SiC [F-43m], interstitial O at the Si core of the Lomer edge dislocation, Burgers vector 1/2⟨110⟩, line along ⟨110⟩, glide plane (001), core structure: 5/7 ring, one defect per 12.3 Å of line by r²SCAN (remark: the crystal between the cell's cores is strongly sheared) → distance from O to its nearest atom (at the core, charge 0) 1.61 Å, Löwdin charge of O (at the core, charge 0) -0.80 e, distance of its best site from the core's centre (charge 0) 1.4 Å, excess Voronoi volume of its best site in the clean core (charge 0) 3.2 %
AlSb [F-43m], O on Sb's site at the Al core of the 90° Shockley partial, Burgers vector 1/6⟨112⟩, line along ⟨110⟩, glide plane (111), core structure: glide set, with the double-period reconstruction, one defect per 17.5 Å of line by r²SCAN → distance from O to its nearest atom (at the core, charge +1) 1.83 Å, Löwdin charge of O (at the core, charge +1) -0.82 e, distance of its best site from the core's centre (charge +1) 1.3 Å, excess Voronoi volume of its best site in the clean core (charge +1) 2.3 %